indium germanate (Fd-3m, no. 227) (under biaxial strain of +0.5% in the (110) plane) was studied in PBE (remark: doubtful), where its hole mass (harmonic mean over directions) equals 1.868 m_e. Within r2SCAN+rVV10, beta-Sn3N4 (P63/m) (remark: doubtful) is found to have a hole mass (harmonic mean over directions) of 2.505 m_e. Within rev-vdW-DF2, ordered Sc0.75In0.25N (P-43m, no. 215) (under biaxial strain of -1% in the (111) plane) (remark: doubtful) is found to have a hole mass (harmonic mean over directions) of 3.641 m_e. KSn3P3 (Pnma) (-2.4% uniaxial strain along [010]) was studied in PBE (remark: doubtful), where its hole mass (harmonic mean over directions) equals 0.845 m_e and its energy relative to the unstrained cell equals 3.492 meV/atom.